Calculated properties

Compound, Symmetry, Case, Theory, Remark, Result
C1 Mo1, "P-6m2, #187", "Ga diffusion via vacancies, on the Mo sublattice, in a pair with one Mo vacancy", RPBE on r2SCAN geometries, the same calculation in r2SCAN missed its lab check, activation energy of diffusion at a fixed vacancy concentration 2.15 eV
amorphous InZnO_x (In/Zn = 1/5), -, "O atom (bonded to 1 In and 3 Zn at 1.93 to 2.23 Å), pristine, quenched model 4", r2SCAN with semicore states, "such values missed their lab check; a learned potential made the glass; the sign means little, as η is near 1", C_Q(¹⁷O) -2.40 MHz
hydroxyl-covered (0001) face of alpha-Al2O3 with 15.3 bridged OH groups/nm², -, "band of the Al-O stretch of OH bonded to two Al (mixed with the bend of OH bonded to two Al; one mode per cell) at the reacting site after the step O-H* + (O)2HfCl2* → (O)3HfCl* + HCl (earlier: HfCl4 binds at O-H and loses Cl as HCl, then the grafted group loses Cl as HCl to another O-H), simulation cell of 1.4 nm²", GGA-PBEsol, "such values missed their lab check in r2SCAN+rVV10; the product may have lower forms; less sure, as it couples to atoms that were held", harmonic vibrational wavenumber ν̃ 682 1/cm
Ga1 N1, -, "substitutional Pd impurity at the Ga site, charge -1, spin 1, about Cs symmetry, nucleus: Ga with 4 N at 1.95 to 1.96 Å, 5.13 Å from the atom with the most spin", PBEsol on HSE06 geometries, the isotropic part lacks core polarization, isotropic hyperfine parameter a(⁶⁹Ga) 13.2 MHz; ⁶⁹Ga anisotropic hyperfine parameter b (A∥ = a + 2b) 0.90 MHz
P_Si near the SiO2/Si(001) interface, -, "in the silicon, 7.8 Å away from interface 1", TASK, one site in one model; shallow levels aren't counted, charge state of lowest formation energy over the whole Si band gap 1 e
monoclinic ZrO2, P21/c, "vanadium (V, which isn't a vacancy) on Zr's site, charge +2, spin 1/2, about C1 symmetry, nucleus: Zr with 7 O at 2.03 to 2.23 Å, 2.22 Å from the atom with the most spin", PBEsol on HSE06 geometries, "not checked against measurements; a lower, rearranged state exists", ⁹¹Zr nuclear quadrupole coupling constant (NQCC) -35.6 MHz
glassy InGaZnO4, -, "reaction Zn-O + CH3OH → Zn-OCH3 + H-O of one molecule with one Zn-O bond, at one 2.05 Å bond picked for a low transition state, with the attacked Zn bonded to 4 O, and the leaving O to 2 Ga and 2 Zn at angles of 99°, 113° and 126° to the bond, in the product", r2SCAN+rVV10, a learned potential made the glass; other bonds change too; the molecule falls apart with no barrier, net Bader charge of the zinc atom under attack 1.29 e; q_Bader(leaving O) -1.33 e; QTAIM charge of the molecule's O atom -1.22 e; Bader charge q(H) of the transferred atom 0.65 e
Si-O bond breaking by F⁻ in the water-solvated Si(CH3)(OH)2-OSiH3 cluster model of a low-dielectric-constant organosilicate, -, "6 extra explicit H2O, [etchant] = 1 M, associative pathway", ωB97M-V/C-PCM//B3LYP-D4, this method missed its lab check, Gibbs free energy of activation ΔG‡ at 25 °C for the greatest climb from the reactants or any previously reached minimum 54.7 kJ/mol; lg(k/s⁻¹) per bond from Eyring theory at 25 °C and c(etchant) = 1 mol/L 3.2